Calculated properties

At the HSE06 (relaxed in HSE06) level, an O vacancy in amorphous In-Ga-Zn oxide (In:Ga:Zn = 1:1:4) (156-atom sample no. 4) (remark: a learned potential made the glass; not checked against measurements; the RPA puts such levels lower in energy; corrected for the glass's own relaxation) shows a defect level +2/0 below EC (positive = below the CBM), with each charge state at its minimum-energy site of 0.05 eV.